Calculated properties

cubic MoNb6Sn in Pm-3 was studied in optB88-vdW, where its theoretical E_g equals 0.00 eV.